First-principles data

Bi2SnHg (I-42d, tetragonal); DFT (LDA); density of states within about 0.2 eV of the Fermi level 0.189 states/eV per atom
omega-Zr (P6/mmm); DFT (LDA); density of states within about 0.2 eV of the Fermi level 1.015 states/eV per atom; mean Fermi velocity 3.391 10⁵ m/s
Ba2InAuAs2 (P-6m2); DFT (r2SCAN); density of states within about 0.2 eV of the Fermi level 0.541 states/eV per atom
WMo3N4 (P-6m2, hexagonal); revTPSS; density of states within about 0.2 eV of the Fermi level 0.511 states/eV per atom